| formula | case | functional | remark | result |
|---|---|---|---|---|
| Ir surface vacancy at the fcc Ir (311) surface | larger surface supercell with 165 sites in total, non-reconstructed | r2SCAN meta-GGA | not checked against measurements | formation energy (against the bulk) 0.61 eV |
| Se adsorbed on free-standing single-layer 2H-MoTe$_2$ | - | HSE06 hybrid DFT | such sites, shapes and spins missed their lab check | net spin moment (charge 0) 0.0 μB; distance from the Se atom to its nearest neighbour, Te (charge 0) 2.40 Å; height of the Se atom above the sheet's outer atomic plane (charge 0) 2.24 Å; Bader charge of the Se atom (charge 0) -0.49 e; distance from the Se atom to its nearest neighbour, Te (charge -1) 2.42 Å; height of the Se atom above the sheet's outer atomic plane (charge -1) 2.19 Å |
| the antiphase boundary on (0 1 1) with displacement vector 1/2[1 0 0] in fluorite AuAl2 | - | DFT (PBEsol) | not checked against measurements | antiphase boundary energy 0.603 J/m² |
| In-Zn-O in the amorphous phase (In:Zn at. ratio 1:3) | O atom (neighbours Zn at 1.97 Å (which has 4 O), Zn at 2.00 Å (4 O), Zn at 2.05 Å (4 O), Zn at 2.16 Å (4 O); 1.97 Å from the defect) at an O vacancy (charge +2; the missing O was bonded to 2 In and 2 Zn; nearest metals Zn at 1.8 Å, Zn at 2.4 Å, In at 2.6 Å, Zn at 2.6 Å and In at 2.7 Å) | r2SCAN ΔSCF | not checked against measurements; a learned potential made the glass; without the cell's charged background, about 0.2 eV higher per unit of positive charge | core-level O 1s binding-energy shift (relative to its element's mean in the defect-free film) 0.59 eV |